At the r2SCAN on r2SCAN+rVV10 geometries level, a C atom (bonded to O and Co, and to 2 Ru and Al of the surface; one of 3 alike) of intact adsorbed dicobalt hexacarbonyl tert-butylacetylene on bare RuAl(110) (coverage 1.00 per nm²) (remark: at best metastable, as a reacted form is lower) shows a net Bader charge of the carbon atom in the ground state of 0.27 e, a C Bader charge (core-hole state, incl. hole charge) of -0.36 e, an adsorbate Bader electron gain in the core-hole state (overstates charge transfer) of 1.04 and an initial-state C 1s CLS range over like atoms (max − min) of 0.06 eV.

According to r2SCAN ΔSCF on r2SCAN+rVV10 geometries, a surface O atom (bonded to Ir, and to Si of the adsorbate; 0.8 Å above the adsorbate-free surface's top heavy atom) beside reacted SiMeCl3 (split into CH3Cl2Si (on Ir and O) and Cl (on Ir)) on Ir(111)-(2×2) with 0.25 ML of O in fcc sites (coverage 0.98 × 10¹⁴ cm⁻²) (remark: its lab check passed, but had no case like this; other products may be lower) has an O 1s core-electron binding energy (CEBE) from E$_F$ on a scale anchored to one measured line of 529.67 eV.

According to r2SCAN on r2SCAN+rVV10 geometries, a free-standing (110) film of 8 cation layers cut from polar orthorhombic (Pca21) HfO2 (polar axis c, 2×1 cell, bare) (remark: not checked against measurements) has a γ$_{surf}$ (mean of both faces) of 1.82 J/m2, an energy measured from that of the bulk P21/c monoclinic structure of 580.3 meV per cation, a bulk energy of the parent phase with respect to monoclinic P21/c bulk of 61.7 meV per cation and a magnitude of the vacuum-level step across the film of 0.00 eV.

At the rev-vdW-DF2 level, Rh(CH3C(O)CHC(CH2)O)(acac) adsorbed on Rh(111) precovered with 2.5 I per nm² (1.57 nm² cell, acac: acetylacetonate) shows a shortest Rh-Rh bond length at the adsorbate/surface interface of 2.65 Å, a minimum bond length from adsorbed-species carbon to surface rhodium of 2.14 Å, a minimum bond length from adsorbed-species oxygen to surface rhodium of 2.23 Å, a longest C–C bond in the adsorbed species of 1.51 Å, a length of the longest Rh-O bond within the adsorbed species of 2.04 Å and a length of the longest C-O bond within the adsorbed species of 1.36 Å.

At the HSEsol level, Si on Ga's site next to interstitial O in InGaZnO4 in P2/m (with its cations ordered, in its lowest form at each charge) (remark: the pair may not be bound; the supercell may bias an open shell's anisotropy; not checked against measurements) shows a lowest diagonal component of the elastic dipole tensor in its principal axes, for charge state +2 and a Fermi level at the valence band edge (positive if it swells the crystal) of -0.4 eV, a middle of the three eigenvalues of the elastic dipole P, charge state q = +2, Fermi level pinned at the VBM, P > 0 for expansion of 6.0 eV and a largest principal value of the elastic dipole tensor in charge state +2 with the Fermi level at the VBM (positive for lattice expansion) of 22.0 eV.

At the r2SCAN+rVV10 level, Y/Nb co-substituted Pca2₁ ZrO$_2$ (Y on 12.5% of cation sites, Nb on 12.5% of cation sites) (cell and ions relaxed to zero stress, single Zr$_{24}$Y$_4$Nb$_4$O$_{64}$ SQS cell, single-domain state, 1 along the long axis, 3 along P measured from the fluorite phase) (remark: not checked against measurements) shows a piezoelectric coefficient e$_{33}$ of -2.07 C/m², a piezoelectric coefficient e$_{31}$ of -2.34 C/m², a piezoelectric coefficient e$_{32}$ of -2.22 C/m², a piezoelectric coefficient e$_{15}$ of -0.33 C/m² and a piezoelectric coefficient e$_{24}$ of 0.83 C/m².

According to r2SCAN+rVV10, the reaction Si-F + NH3 → Si-NH2 + HF of one molecule with one Si-F bond in F-doped silicon oxide (SiOF) with 7 at.% F (amorphous Si$_{36}$F$_8$O$_{68}$ model) (one 1.58 Å bond sampled as typical, leaving F initially bonded to 1 Si, attacked Si lying 1.58 Å from its F neighbour and 1.60, 1.61 and 1.61 Å from its three O neighbours) (remark: the glass is a bond-switching model) has a zero-point shift in the energy of the molecular precursor state at the bond (free gas and empty glass as reference) of 0.07 eV, a ΔE$_{ZPE}$ at the TS (vs. free gas + empty glass) of 0.01 eV and a vibrational zero-point term in the reaction energy (starting from the free molecule and the gas-free glass, ending with the by-product as free gas) of -0.05 eV.

According to ωB97M-V//ωB97X-D3(BJ), an intermediate of the gas-phase ligand exchange ScCp3 + Al(CH3)3 → Sc(CH3)Cp2 + Al(CH3)2Cp (in the singlet state, with the new bonds and those yet to be cleaved) (remark: not checked against measurements) has a ΔH(298 K) relative to separated reactants of -42.1 kJ/mol.